Calculated properties

Pt2Pd3Ba [P6/mmm, hexagonal] was studied in r2SCAN, where its interband ε2 at 0.5 eV equals 56, its interband ε2 at 0.75 eV equals 43, its interband ε2 at 1 eV equals 35, its interband ε2 at 1.25 eV equals 31, its interband ε2 at 1.5 eV equals 27 and its interband ε2 at 2 eV equals 19.
Y3Ag4Ga4 [Immm] was studied in r2SCAN, where its interband ε2 at 3 eV equals 9.8 and its interband ε2 at 5 eV equals 7.4.
Within r2SCAN, Au2PtSc3 [P4/mmm, tetragonal] is found to have an interband ε2 at 0.5 eV of 61, an interband ε2 at 0.75 eV of 23, an interband ε2 at 1 eV of 12, an interband ε2 at 1.25 eV of 6.9, an interband ε2 at 1.5 eV of 5.8 and an interband ε2 at 2 eV of 4.6.
Within r2SCAN, Ag15In4Al [P4/mmm] is found to have an interband ε2 at 0.5 eV of 24, an interband ε2 at 0.75 eV of 31, an interband ε2 at 1 eV of 16, an interband ε2 at 1.25 eV of 14, an interband ε2 at 1.5 eV of 17 and an interband ε2 at 2 eV of 7.0.
Within r2SCAN, In2Mg3Ca [C2/m, monoclinic] is found to have an interband ε2 at 3 eV of 11 and an interband ε2 at 5 eV of 2.2.
Ta4NiGa [I422] was studied in r2SCAN, where its interband ε2 at 0.5 eV equals 76, its interband ε2 at 0.75 eV equals 55, its interband ε2 at 1 eV equals 43, its interband ε2 at 1.25 eV equals 32, its interband ε2 at 1.5 eV equals 25 and its interband ε2 at 2 eV equals 20.
ZrMoAl [Amm2] was studied in r2SCAN, where its interband ε2 at 0.5 eV equals 101, its interband ε2 at 0.75 eV equals 60, its interband ε2 at 1 eV equals 49, its interband ε2 at 1.25 eV equals 38, its interband ε2 at 1.5 eV equals 33 and its interband ε2 at 2 eV equals 25.
CoLa3C4 [C2/m, monoclinic] was studied in r2SCAN, where its interband ε2 at 0.5 eV equals 44, its interband ε2 at 0.75 eV equals 41, its interband ε2 at 1 eV equals 36, its interband ε2 at 1.25 eV equals 27, its interband ε2 at 1.5 eV equals 20 and its interband ε2 at 2 eV equals 13.
Zn3Pd2Sc2 [C2/m, monoclinic] was studied in r2SCAN, where its interband ε2 at 3 eV equals 9.3 and its interband ε2 at 5 eV equals 8.0.
Sc3RuCu2 [P4/mmm] was studied in r2SCAN, where its interband ε2 at 0.5 eV equals 41, its interband ε2 at 0.75 eV equals 18, its interband ε2 at 1 eV equals 20, its interband ε2 at 1.25 eV equals 14, its interband ε2 at 1.5 eV equals 15 and its interband ε2 at 2 eV equals 13.
Ni4HfAs2 [P4_2/mnm, tetragonal] was studied in r2SCAN, where its interband ε2 at 0.5 eV equals 68, its interband ε2 at 0.75 eV equals 54, its interband ε2 at 1 eV equals 36, its interband ε2 at 1.25 eV equals 25, its interband ε2 at 1.5 eV equals 20 and its interband ε2 at 2 eV equals 13.
Within r2SCAN, Ti3NbSn2 [Cmmm] is found to have an interband ε2 at 0.5 eV of 50, an interband ε2 at 0.75 eV of 40, an interband ε2 at 1 eV of 36, an interband ε2 at 1.25 eV of 30, an interband ε2 at 1.5 eV of 29 and an interband ε2 at 2 eV of 22.
InPt2Sr8 [C2/m, monoclinic] was studied in r2SCAN, where its interband ε2 at 0.5 eV equals 49, its interband ε2 at 0.75 eV equals 33, its interband ε2 at 1 eV equals 27, its interband ε2 at 1.25 eV equals 22, its interband ε2 at 1.5 eV equals 16 and its interband ε2 at 2 eV equals 9.0.
Within r2SCAN, Co7V [P-6m2, hexagonal] is found to have an interband ε2 at 0.5 eV of 67, an interband ε2 at 0.75 eV of 52, an interband ε2 at 1 eV of 43, an interband ε2 at 1.25 eV of 43, an interband ε2 at 1.5 eV of 54 and an interband ε2 at 2 eV of 39.
CaTa4N6 [Cmcm] was studied in r2SCAN, where its interband ε2 at 3 eV equals 6.2 and its interband ε2 at 5 eV equals 7.2.
Within r2SCAN, InZr4Ge [P4/mcc, tetragonal] is found to have an interband ε2 at 0.5 eV of 59, an interband ε2 at 0.75 eV of 33, an interband ε2 at 1 eV of 34, an interband ε2 at 1.25 eV of 26, an interband ε2 at 1.5 eV of 19 and an interband ε2 at 2 eV of 18.
Within r2SCAN, Al3NbTi4 [P4/mmm, tetragonal] is found to have an interband ε2 at 0.5 eV of 54, an interband ε2 at 0.75 eV of 39, an interband ε2 at 1 eV of 39, an interband ε2 at 1.25 eV of 43, an interband ε2 at 1.5 eV of 36 and an interband ε2 at 2 eV of 31.
Within r2SCAN, AlPd6Sc2 [R-3m, rhombohedral] is found to have an interband ε2 at 3 eV of 15 and an interband ε2 at 5 eV of 5.9.
Within r2SCAN, AlZn7 [I4/mmm, tetragonal] is found to have an interband ε2 at 3 eV of 14 and an interband ε2 at 5 eV of 1.6.
Hf2CoGe2 [C2/m] was studied in r2SCAN, where its interband ε2 at 0.5 eV equals 38, its interband ε2 at 0.75 eV equals 38, its interband ε2 at 1 eV equals 33, its interband ε2 at 1.25 eV equals 20, its interband ε2 at 1.5 eV equals 20 and its interband ε2 at 2 eV equals 21.
Within r²SCAN+rVV10, AmKSe2 [R-3m, rhombohedral] is found to have an interband ε2 at 3 eV of 1.6 and an interband ε2 at 5 eV of 5.2.
Within r2SCAN, InZn2Pd4Ca [R-3m, rhombohedral] is found to have an interband ε2 at 0.5 eV of 52, an interband ε2 at 0.75 eV of 20, an interband ε2 at 1 eV of 15, an interband ε2 at 1.25 eV of 14, an interband ε2 at 1.5 eV of 9.6 and an interband ε2 at 2 eV of 7.8.
IrZr6N4 [Cmcm, orthorhombic] was studied in r2SCAN, where its interband ε2 at 3 eV equals 7.2 and its interband ε2 at 5 eV equals 8.0.
CaLa4S5 [I4/m] was studied in r²SCAN+rVV10, where its interband ε2 at 0.5 eV equals 36, its interband ε2 at 0.75 eV equals 8.8, its interband ε2 at 1 eV equals 4.0, its interband ε2 at 1.25 eV equals 2.4, its interband ε2 at 1.5 eV equals 1.6 and its interband ε2 at 2 eV equals 1.4.
Within r2SCAN, HfCoB3 [Cmcm] is found to have an interband ε2 at 3 eV of 14 and an interband ε2 at 5 eV of 8.5.
Within r2SCAN, Ni5BaP2 [Immm, orthorhombic] is found to have an interband ε2 at 0.5 eV of 61, an interband ε2 at 0.75 eV of 32, an interband ε2 at 1 eV of 19, an interband ε2 at 1.25 eV of 17, an interband ε2 at 1.5 eV of 18 and an interband ε2 at 2 eV of 16.
Within r2SCAN, Co2MnMgC [P4/mmm, tetragonal] is found to have an interband ε2 at 0.5 eV of 30, an interband ε2 at 0.75 eV of 27, an interband ε2 at 1 eV of 21, an interband ε2 at 1.25 eV of 22, an interband ε2 at 1.5 eV of 18 and an interband ε2 at 2 eV of 19.
PtSc2Sb [Amm2, orthorhombic] was studied in r2SCAN, where its interband ε2 at 3 eV equals 14 and its interband ε2 at 5 eV equals 9.3.
Within r2SCAN, Zn8Ir4Mg [I4/mmm, tetragonal] is found to have an interband ε2 at 3 eV of 6.4 and an interband ε2 at 5 eV of 13.
Ni8Si2B [C2/m] was studied in r2SCAN, where its interband ε2 at 3 eV equals 12 and its interband ε2 at 5 eV equals 8.3.
Al3Ir2Ti [Pmc2_1, orthorhombic] was studied in r2SCAN, where its interband ε2 at 3 eV equals 16 and its interband ε2 at 5 eV equals 13.
Within r2SCAN, PdNi4Mn [F-43m, cubic] is found to have an interband ε2 at 0.5 eV of 81, an interband ε2 at 0.75 eV of 39, an interband ε2 at 1 eV of 33, an interband ε2 at 1.25 eV of 31, an interband ε2 at 1.5 eV of 28 and an interband ε2 at 2 eV of 23.